Computed values

r2SCAN meta-GGA run on Cd2Zn2S3Se in R3m, Sb_Cd center (site 1 of 2), 1 in 8 finished: a-axis lattice constant = 4.013 Å, unit cell dimension c = 40.53 Å, volume change per atom = 1.446 %
WC run on Ba2ZrTiN4 in P4mm, C_N center (next to 1 Zr), 1 in 16 finished: maximum spin magnetic moment on a single atom = 0.650 μB
GGA-PBEsol run on Fe5Pt3PdNi in P4mm finished: K0 = 222 GPa
r2SCAN+D3(BJ) run on Pd3V2S8 in P-3m1 finished: hole effective mass mh* harmonically averaged over directions = 1.105 m_e
GGA-PBEsol run on Hf2WIrO8 in Cmmm (remark: doubtful) finished: maximum spin magnetic moment on a single atom = 0.098 μB
optPBE-vdW run on GaAsO4 in C2221, (110) surface, 5.0 Å film (remark: doubtful: it includes the strain energy of another functional's geometry) finished: surface energy γ = 0.58 J/m2
HSE06 hybrid DFT run on VTa2NbC4 in R3m finished: electronic DOS in a window of about ±0.4 eV centered on the Fermi energy = 0.319 states/eV per atom
r2SCAN meta-GGA run on TiAuZnGa in P-1 finished: Debye temperature from elastic wave velocities = 323.8 K
r2SCAN+rVV10 run on Co2AgAl2 in R3m, neutral Va_Co center (next to 6 Al and 6 Co), 35-atom cell finished: electronic DOS in a window of about ±0.4 eV centered on the Fermi energy = 0.535 states/eV per atom, spin polarisation in the vicinity of the Fermi level = -35.97 %, total spin magnetic moment of the cell = 16.69 μB, maximum spin magnetic moment on a single atom = 1.671 μB
MACE-MPA-0 (machine-learned potential) run on W3MoCr2 in P4/mmm, (101) surface, 11.6 Å film finished: surface energy γ = 3.46 J/m2
r2SCAN+rVV10 run on TiVO3 in R-3, Co_Ti center, 1 in 8 finished: total spin magnetic moment of the cell = 3 μB, maximum spin magnetic moment on a single atom = 2.216 μB
HSE06 hybrid DFT run on Nb5C4N in R-3m, O_N center, 1 in 4 finished: electronic DOS in a window of about ±0.4 eV centered on the Fermi energy = 0.297 states/eV per atom
HSE06 hybrid DFT run on cubic CaSiO3 perovskite in Pm-3m finished: calculated largest gap near EF = 5.846 eV, calculated HOMO-LUMO energy gap ΔEHL = 5.846 eV
HSE06+D3 run on Cu2SnBr6 in R-3, 2D sheet, 4 layers finished: calculated direct band gap = 1.642 eV
MACE-MPA-0 (machine-learned potential) run on SrAuAg in P-6m2 (remark: without LO-TO splitting) finished: highest optical phonon frequency at Γ = 130 cm^-1
r2SCAN meta-GGA run on zeta′-Au5Sn, Zr_Sn center, 1 in 4 finished: energy of substitution = -1.81 eV